DFT results

* a free-standing (010) film of 5 cation layers cut from non-polar orthorhombic (Pbcn) HfO2, indexed on a 4.9 × 5.7 × 5.2 Å cell, bare: r2SCAN+rVV10 (remark: the same calculation in HSE06 missed its lab check; the k-mesh can miss a band edge) mean bulk-based ionization potential (IP) of the top and bottom surfaces 7.83 eV
* the reaction CHC* → CH* + C* on Co/Si-terminated CoSi2(110): rev-vdW-DF2 (remark: this method missed its lab check) Ea from the adsorbed reactant 1.70 eV
* H-terminated Si0.5Ge0.5(100)-(2×1) (one H per dimer atom), C atom (in C4H10Al; bonded to 2 H, C and Al; one of 2 alike) of reacted AlEt3 (split into C4H10Al (on Ge) and C2H5 (on Si)), coverage 0.82 per nm²: r2SCAN+rVV10 (remark: one random arrangement of the alloy; other products may be lower) interatomic distance between bonded C and H atoms 1.10 Å, d_C-C 1.54 Å, interatomic distance between bonded C and Al atoms 1.97 Å, vertical offset Δz from the highest non-H atom of the pre-adsorption surface 3.5 Å
* clean (110) surface of tungsten, reaction BuCHCH2 → C6H11* + H* (by C-H scission; BuCHCH2 = 1-hexene), 1.13 nm² cell: RPBE//r2SCAN+rVV10 (remark: r2SCAN+rVV10 missed its lab check on barriers) activation barrier from the adsorbed state 0.41 eV, energy of the transition state with respect to the separated reactants -0.23 eV
* gaseous Cu(CO)2⁻, anion of: dicarbonylcopper: ωB97M-V//ωB97X-D3(BJ) multiplicity of the electronic ground state 3
* F/α-cristobalite SiO2(101) at a coverage of 4.9 nm⁻², etch step (*O)3SiF + HF(g) + H2O(g) → (*O)2SiF2 + *OH + H2O(g) (HF breaking the Si-O back bond, with H2O as the proton's relay), 1.63 nm² cell: HSE06-D3(BJ)//r2SCAN+rVV10 with a CCSD(T) cluster correction (remark: not checked against measurements) energy of co-adsorption of both molecules prior to reaction (exothermic negative) -0.74 eV, net energy change from isolated reactants to isolated products 0.20 eV, reaction energy ΔEr (free reactants to adsorbed products, desorption excluded) -0.34 eV
* pristine ruthenium (0001) substrate, surface Ru atom (bonded to 2 H and 9 Ru; level with the adsorbate-free surface's top heavy atom) beside the adsorbed product of the step SiH2* → SiH* + H* (earlier: SiH4 dissociates at its bond to H, then the fragment gives H to the face), coverage 0.99 per nm²: r2SCAN ΔSCF on r2SCAN+rVV10 geometries (remark: its lab check passed, but had no case like this; one H had left the Si atom beforehand, which the equation doesn't show; the product may have lower forms) Fermi-referenced Ru 3d5/2 XPS binding energy calibrated to a single measured peak 279.73 eV, ΔBE(Ru 3d5/2) vs. the substrate peak -0.26 eV, initial-state part of BE(Ru 3d5/2) − BE(substrate Ru 3d5/2) -0.20 eV, Ru 3d5/2 final-state shift vs. the substrate line -0.06 eV
* α-alumina, S incorporated on the O sublattice, neutral, 1e20 defects/cm³, averaged over directions: PBEsol (partly with r2SCAN force constants) + T-matrix and Boltzmann transport (remark: the same calculation in r2SCAN missed its lab check) lattice thermal conductivity at 300 K with defect scattering from the mass difference only 35.4 W/mK, κL (300 K, defect IFC perturbation only) 31.9 W/mK
* COH* → CO* + H* on the Al-terminated Al3Ta(110) surface: optB88-vdW//rev-vdW-DF2 (remark: the same calculation in rev-vdW-DF2 missed its lab check) Ea from the adsorbed reactant 0.81 eV
* gaseous GaMe(OH), name: hydroxo(methyl)gallium: binary-encounter-Bethe (BEB) theory on Hartree-Fock orbitals with an ωB97M-V threshold (remark: not checked against measurements) total electron-impact ionization cross section at 8 eV 0.0323 Å², total electron-impact ionization cross section at 10 eV 0.302 Å², total electron-impact ionization cross section at 12 eV 0.577 Å², total electron-impact ionization cross section at 15 eV 1.23 Å², total electron-impact ionization cross section at 20 eV 2.91 Å², total electron-impact ionization cross section at 30 eV 5.24 Å²
* reaction CHCHCHCHCHO* + O* → CHCCHCHCHO* + OH* on the Mo(110) surface: RPBE//rev-vdW-DF2 (remark: not checked against measurements) reaction energy with each species adsorbed separately 0.43 eV
* surface obtained by adding 6.8 HCl units per nm² to clean Si(100) with p(2×2) dimer buckling, recoil ejection of SiCl3 from the surface, kick along the outward normal to the group SiCl3 as a whole, which has 1 Si-Si bond to the surface and whose Si lies 1.03 Å below the highest atom, 1.18 nm² cell at 0 K, one trajectory after a recoil of 4.343 eV: r2SCAN molecular dynamics z(22.79 fs) − z(0) for SiCl3 0.55 Å, z(44.79 fs) − z(0) for SiCl3 1.02 Å, z(73.39 fs) − z(0) for SiCl3 1.52 Å, z(112.99 fs) − z(0) for SiCl3 2.00 Å, z(200.99 fs) − z(0) for SiCl3 2.50 Å
* gaseous AlCl2(OCH2CF3), name: dichloro(2,2,2-trifluoroethoxo)aluminium: binary-encounter-Bethe (BEB) theory on Hartree-Fock orbitals with an ωB97M-V threshold (remark: not checked against measurements) Maxwellian electron-impact ionization rate coefficient at Te = 2 eV 1.5e-16 m³/s, Maxwellian electron-impact ionization rate coefficient at Te = 3 eV 1.7e-15 m³/s, Maxwellian electron-impact ionization rate coefficient at Te = 5 eV 1.4e-14 m³/s, Maxwellian electron-impact ionization rate coefficient at Te = 10 eV 8.5e-14 m³/s
* H-doped Σ9 (221)[1-10] symmetric tilt grain boundary in fcc Rh, interstitial, 4.62 solute atoms per nm²: r2SCAN + Landauer transport (remark: this method missed its lab check on pure metals' clean boundaries; may not be converged) ΔγGB (specific resistance change from the clean GB) 0.004 fΩ m², specific resistance (resistance × area) 0.408 fΩ m², average probability of electron reflection 48.0 %, conductance per area from the Landauer formula 1.175 ×10¹⁵ S/m²
* the gas-phase dissociative electron attachment e⁻ + CoCl2(NH3) → CoCl(NH3) + Cl⁻: ωB97M-V//ωB97X-D3(BJ) (remark: not checked against measurements) thermodynamic threshold energy at 0 K 0.03 eV
* the gas-phase dissociative electron attachment e⁻ + SiMe2Br2 → SiMeBr2⁻ + CH3: r2SCAN-D4//ωB97X-D3(BJ) (remark: not checked against measurements) thermodynamic threshold energy at 0 K 1.38 eV
* (111)-oriented polar orthorhombic ZrO2 (space group Pca2_1) between short-circuited (0001)-oriented ruthenium electrodes, 6 cation planes thick, hcp Ru strained to fit the film, abrupt single-domain model, polarization counted from cubic fluorite, at the interface that the polarization points toward: r2SCAN+rVV10 (remark: not checked against measurements) interface distance d from the film's terminal cations to the electrode's first atomic layer 2.79 Å, Δz_buckling (first electrode layer) 0.15 Å, QTAIM charge per unit area on the closer half of the electrode -0.74 e/nm², average net charge on the film's outermost oxygen atoms from Bader analysis -1.28 e, largest outward offset of the film's O from its terminal cation layer 0.79 Å
* interstitial H near the interfaces of Hf0.5Zr0.5O2 over SiO2 on Si(001), 2.8 Å into the amorphous SiO2 from interface 3, the second interface of SiO2 with Hf0.5Zr0.5O2, bonded to 1 O at charge +1, bonded to 1 Hf at charge -1: TASK (remark: one site in one model; shallow levels aren't counted) preferred charge state for a Fermi level at the Si valence-band edge 1 e, stable charge state at the Si CBM -1 e
* ZrO2 (polar orthorhombic Pca2₁) doped with Al on 18.8% of the cation sublattice and charge-balanced by vacancies on 4.69% of O sites, stress-free, one quasi-random Zr26Al6O61 cell, uniform polarization reversal through the tetragonal structure: HSE06 on r2SCAN+rVV10 geometries (remark: not checked against measurements; the polar phase is strongly distorted; the tetragonal structure is distorted; the reversed state isn't stable) kinetic barrier to reach the tetragonal polymorph 7.7 meV per formula unit
* pseudomorphic Ag on W(110): rev-vdW-DF2 (remark: the same calculation in r2SCAN+rVV10 missed its lab check on wetting) per-atom energy of deposited monolayer 1 relative to the unstrained bulk metal (negative if the film wets the substrate) -0.36 eV, ΔE per atom for adding monolayer 2 from unstrained bulk metal -0.03 eV, ΔE per atom for adding monolayer 3 from unstrained bulk metal 0.04 eV, change in surface free energy from the first ML at 0 K, with the metal chemical potential set to the bulk metal -0.82 J m-2, average energy per atom to desorb the whole first monolayer as free atoms 3.13 eV, first-monolayer subsurface energy relative to the surface overlayer, per atom (negative if burial is favoured) 1.80 eV
* tetragonal (P42/nmc) Hf0.5Zr0.5O2 with Ti on 6.25% of the cation sites, clamped to the polar phase's (111) plane at -3% biaxial strain, in its own lowest orientation, one quasi-random Hf15Zr15Ti2O64 cell: r2SCAN (remark: not checked against measurements; the tetragonal cell is distorted, and is tetragonal only on average) short lattice constant of the pseudocubic cell 5.103 Å, pseudocubic lattice parameter bpc, with apc ≤ bpc ≤ cpc 5.110 Å, longest cell edge in the pseudocubic setting 5.282 Å
* In-Ga-Zn oxide (amorphous, 1:2:1 metal atomic ratio), O atom (bonded to 2 Ga and 1 Zn at 1.83 to 1.90 Å), defect-free, quenched sample 4: HSE06 on r2SCAN geometries (remark: such values missed their lab check; a learned potential made the glass) ¹⁷O quadrupolar coupling constant C_Q 5.77 MHz
* gaseous SbH2(tBu)⁻, doublet, anion of: (tert-butyl)dihydridoantimony: ωB97X-D3(BJ) (remark: the ion is at best metastable) shortest Sb–H bond length (central atom to ligand) 1.730 Å, maximum centre-to-ligand Sb–H distance 1.812 Å, Sb–C interatomic distance (central atom to ligand) 2.414 Å, minimum bond angle θ(C–Sb–H) 82 degrees, largest ∠C–Sb–H 139 degrees, H–Sb–H angle 85 degrees
* dissociation of adsorbed SiH2F into adsorbed SiHF and an adsorbed H atom on Si-terminated MnP-type RhSi(011) (axes b < a < c): RPBE//rev-vdW-DF2 (remark: not checked against measurements) reaction energy with each species adsorbed separately -0.18 eV
* La_Hf at the 180° domain wall on (010) in polar orthorhombic Hf0.5Zr0.5O2 (space group Pca2_1), with the tetragonal pattern kept and the polar layers in register, cations ordered in planes that alternate along c, charge -1, defect at (0, 0, 0) of the non-polar parent's cell, one defect per 53 Å² of wall, wall moving with oxygen staying in its cation tetrahedron: PBEsol on r2SCAN+rVV10 geometries (remark: not checked against measurements; the wall slides freely from some places; a well on the path isn't counted; uncorrected for its images' field, which can attract the wall) overall energy barrier for the domain wall to pass the defect, easier direction 0.327 eV, overall barrier to wall passage through the defect, higher-barrier direction 0.514 eV
* gaseous RuO(OH)2, name: dihydroxooxoruthenium: PBE0-D3(BJ)//ωB97X-D3(BJ) (remark: the singlet is spin-contaminated, so the true gap may differ much; a ground state's spin is unsure) S–T gap E_singlet − E_triplet (without ZPVE) 0.06 eV
* cubic zirconium nitride (ZrN) (Fm-3m, #225), substrate-free layer, 1.15 nm thick, parallel to the (100) plane, 5 atomic layers, 300 K, current along [011]: PBEsol + non-self-consistent spin-orbit coupling on rescaled r2SCAN geometries (remark: not checked against measurements) Sharvin conductance per unit width 15.1 G₀/nm, specific ballistic conductance Gb/A 1.03 ×10¹⁵ S/m², ratio of ballistic conductance per cross-sectional area to that of the bulk 0.902, bulk-normalized conductivity (CRTA, same τ as bulk) 0.798
* N(CH3)2 adsorbed on Si-terminated C54-TiSi2(111) precovered with 8.8 Si per nm², 1.82 nm² cell: r2SCAN+rVV10//rev-vdW-DF2 (remark: the same calculation in rev-vdW-DF2 missed its lab check on clean surfaces; the surface itself rearranges; the search may have missed a lower arrangement of the layer; the clean surface's cell may differ in width) adsorption energy penalty vs. the clean surface (positive = weaker binding) -0.01 eV
* gaseous TeO(OH)2, name: dihydroxooxotellurium: ωB97X-D3(BJ) stockholder (Hirshfeld) charge on Te 0.74 e, Hirshfeld (stockholder) charge of the terminal O directly attached to the central Te -0.46 e, net charge of each hydroxo group from Hirshfeld population analysis -0.14 e
* gaseous Ga(C5Me5)Me2⁻, doublet, rearranged, anion of: dimethyl(pentamethylcyclopentadienyl)gallium: ωB97X-D3(BJ) zero-point energy 7.952 eV
* In-Ga-Zn oxide (amorphous, 4:1:1 metal atomic ratio), O atom (bonded to 3 In and 1 Ga; 3.51 Å from the defect) at an O vacancy (charge +2; the missing O was bonded to 3 In and 1 Zn; nearest metals In at 2.3 Å, In at 2.4 Å, In at 2.4 Å, Zn at 2.7 Å and Ga at 3.6 Å): HSE06 on r2SCAN geometries (remark: such values missed their lab check; a learned potential made the glass; includes a lasting rearrangement of the glass; the sign means little, as η is near 1) ¹⁷O quadrupolar coupling constant C_Q -2.16 MHz
* wet chemical oxidation of the Ge-Si bond in SiGe (cluster model GeH3-SiH3) by HO2⁻ in water, 3 further explicit waters, etchant at 1 mol/L, multistep oxidation: PBE0-D3(BJ)/SMD//B3LYP-D4 (remark: this method missed its lab check; ωB97M-V's barriers for Ge and SiGe are far above those from measured etch rates) largest free energy barrier at 25 °C measured from the reactants or any preceding minimum 40.8 kJ mol⁻¹, log10 of the per-bond transition state theory rate in s⁻¹ at 25 °C in 1 M etchant 5.7